InSiTeS$_{2}$, ultrathin sheet; PBEsol (remark: doubtful: the cell and its end members may not have kept one structure); ΔE$_{mix}$ vs. isostructural 2D InSiTe$_{3}$ and 2D InSiS$_{3}$: 10.51 meV atom⁻¹
In2Si2Te5S, sheet; r2SCAN (remark: doubtful: the cell and its end members may not have kept one structure); ΔE$_{mix}$ vs. isostructural 2D InSiTe$_{3}$ and 2D InSiS$_{3}$: 13.17 meV atom⁻¹